Calculated properties

compound, symmetry, system, method, bulk modulus K [GPa]
SrScS2, R-3m, lattice fixed to that of CaScS2, PET-OMAD-S (machine-learned potential), 109
Ta5VRhNi, P1, P1 order with 58% unlike pairs, PET-OMat-S (machine-learned potential), 202